{"compound": "otherwise clean GaAs(111)A-2×2", "system": "reaction Cl* + H* → HCl(g) (recombinative desorption) at two bonded surface atoms (Ga-Cl and As-H), 1.66 nm² cell", "method": "r²SCAN+rVV10", "qB(reacting Ga, TS) [e]": 0.81, "qB(reacting As, TS) [e]": -0.59, "qB(reacting H, TS) [e]": 0.20, "qB(reacting Cl, TS) [e]": -0.53}
{"compound": "clean InN(0001)-2×2 with In adatoms", "system": "reaction Ga(C2H5)3(g) → Ga(C2H5)2* + C2H5* (dissociative adsorption; Ga(C2H5)2 goes to the In adatom and C2H5 to the In rest atom) at an adatom and the nearest rest atom (bare In and bare In), 1.30 nm² cell", "method": "r²SCAN+rVV10", "qB(reacting Ga, TS) [e]": 0.86, "qB(reacting C, TS) [e]": -0.51}
{"compound": "otherwise pristine GaP(110) surface", "system": "reaction CH3* + H* → CH4(g) (recombinative desorption) at two top atoms that face each other across a trough (Ga-CH3 and P-H), cell area 1.25 nm²", "method": "r²SCAN+rVV10", "remark": "charges from the smooth valence density", "net charge on the reacting Ga atom from Bader analysis of the transition state [e]": 0.93, "net charge on the reacting P atom from Bader analysis of the transition state [e]": -0.74, "net charge on the reacting H atom from Bader analysis of the transition state [e]": 0.17, "net charge on the reacting C atom from Bader analysis of the transition state [e]": -0.48}